Computed values

At the DFT (r2SCAN) level, Ca5Ag3 [I4/mcm] shows an electron population outside the atomic regions per formula unit of 0.12. According to r2SCAN shifted to the HSE06 gap, MgH4C4O6 [No. 15] has a long-wavelength index of refraction of 1.58, an ε_∞ of 2.49, an index of refraction n for 589 nm light of 1.59, a birefringence in the long-wavelength limit of 0.116, a 589 nm birefringence of 0.123 and a V_d of 61. At the DFT (r2SCAN) level, UNpN2 [R-3m] shows an absolute local spin moment on U including SOC of 0.93 Bohr magnetons and an absolute local spin moment on Np including SOC of 2.64 Bohr magnetons. According to DFT (r2SCAN), TiTa2AlC2 [P63/mmc] has a free-carrier plasma frequency of 3.88 eV, a root mean square (RMS) electron velocity on the Fermi surface of 5.72 ×10⁵ m/s, a bulk resistivity × electron mean free path of 19.3 ×10⁻¹⁶ Ω m², a plasma frequency along the direction where it is lowest of 2.36 eV, a ħω_p (max) of 4.45 eV and a resistivity scaling figure of merit ρλ for the best axis of 14.9 ×10⁻¹⁶ Ω m². According to DFT (r2SCAN), RaNiH4 [Cmcm] has an imaginary part of the interband dielectric function at 3 eV of 7.2 and an imaginary part of the interband dielectric function at 5 eV of 3.3. According to r2SCAN+rVV10, EuRuB [No. 129] has an imaginary part of the interband dielectric function at 0.5 eV of 40, an imaginary part of the interband dielectric function at 0.75 eV of 23, an imaginary part of the interband dielectric function at 1 eV of 11, an imaginary part of the interband dielectric function at 1.25 eV of 8.6, an imaginary part of the interband dielectric function at 1.5 eV of 7.2 and an imaginary part of the interband dielectric function at 2 eV of 6.4. According to DFT (r2SCAN), Ca3AuSi3 [No. 12] has a bare Drude plasma energy of 2.70 eV, a smallest eigenvalue of the unscreened plasma frequency tensor of 1.47 eV, a lowest-energy plasmon of 13.50 eV, a solar-weighted absorptance of an optically thick sample of 57 %, a visible light transmittance of a 10 nm film of 30 % and a width of the hyperbolic region of 0.20 eV. At the DFT (r2SCAN) level, Zr6ZnN [No. 2] shows a free-carrier plasma frequency of 2.55 eV, a root mean square (RMS) electron velocity on the Fermi surface of 2.49 ×10⁵ m/s, a bulk resistivity × electron mean free path of 20.5 ×10⁻¹⁶ Ω m², a plasma frequency along the direction where it is lowest of 2.09 eV, a ħω_p (max) of 2.82 eV and a resistivity scaling figure of merit ρλ for the best axis of 17.5 ×10⁻¹⁶ Ω m².